When the BaSiF6 (001) surface (Fm-3m) (t_film = 12.8 Å) is calculated with PBEsol, the electron affinity (EA) is 1.72 eV.

When the Ra2CaWO6 (110) surface (Fm-3m) (t_film = 12.0 Å) is calculated with HSE06, the electron affinity (EA) is 2.17 eV.

We ran HSE06 on the Ba5Bi2O2 (010) surface (C2/m) (t_film = 11.1 Å) and found that its electron affinity (EA) is 2.03 eV.

We ran PBEsol on the (010) surface of Lu4Hf3O12 (P-1) (12.1 Å film) and found that its electron affinity (EA) is 2.42 eV.

We ran r²SCAN on the Ag2HgSI2 (100) surface (Cmc21) (t_film = 6.8 Å) and found that its electron affinity (EA) is 4.13 eV.

We ran mBEEF on the Li4SrAs2 (11-20) surface (R-3m) (t_film = 4.4 Å) and found that its electron affinity (EA) is 2.19 eV.

When a two-dimensional structure of AgPbI3 (Cmc21) (number of layers: 2) is calculated with r2SCAN+D3(BJ), the electron affinity (EA) is 3.69 eV.

When the CdHgZnTe3 (11-20) surface (P3m1) (t_film = 4.5 Å) is calculated with HSE06@PBE, the electron affinity (EA) is 3.25 eV.

When a two-dimensional structure of TeSe2 is calculated with r²SCAN, the electron affinity (EA) is 3.84 eV.

We ran HSE12 on a (11-20) film of MgCu2Se2 (about 8 Å thick (on the ordered crystal's own axes), with Te for the outermost Se) and found that its electron affinity (EA) is 3.28 eV.

We ran LDA on the KSnF3 (10-11) surface (R-3) (t_film = 10.7 Å) and found that its electron affinity (EA) is 1.56 eV.

When the Mg2AgInSe4 (010) surface (Cm) (t_film = 8.5 Å) is calculated with HISS, the electron affinity (EA) is 3.93 eV.

We ran rev-vdW-DF2 on a two-dimensional structure of Bi4Sb2SeTe8 (Cm) (1L nanosheet) (remark: doubtful) and found that its electron affinity (EA) is 4.69 eV.

We ran PBEsol on the CaAlSiH (11-20) surface (P3m1) (t_film = 4.1 Å) and found that its electron affinity (EA) is 3.66 eV.

We ran HSE03+SOC on a sheet of HfTeSe4 (C2/m) (2 layers) and found that its electron affinity (EA) is 4.65 eV.

We ran LDA on the InGa4AsSb4 (11-20) surface (R3m) (t_film = 6.5 Å) and found that its electron affinity (EA) is 4.64 eV.

We ran rev-vdW-DF2 on the (11-20) surface of Zn4SSe2Te (R3m) (4.0 Å film) and found that its electron affinity (EA) is 3.48 eV.

We ran LDA on the β-Mg2Si (311) surface (t_film = 22.9 Å) and found that its electron affinity (EA) is 3.84 eV.

We ran r²SCAN on the Al2BiSbO8 (010) surface (Cmmm) (t_film = 9.8 Å) and found that its electron affinity (EA) is 6.69 eV.

When the In2SnS (110) surface (I-42d) (t_film = 8.8 Å) is calculated with HSE03+SOC, the electron affinity (EA) is 3.73 eV.

We ran PBEsol on the Al2Se3 (110) surface (Imm2) (t_film = 14.5 Å) and found that its electron affinity (EA) is 4.18 eV.

When a two-dimensional structure of ZrSSe (Pmn21) (number of layers: 3) is calculated with TASK, the electron affinity (EA) is 4.86 eV.

We ran HSE06 on the PbGeTeO6 (11-20) surface (P312) (t_film = 7.7 Å) and found that its electron affinity (EA) is 4.05 eV.

When a sheet of VOF3 (Cmc21) (2 layers) is calculated with LDA, the electron affinity (EA) is 6.58 eV.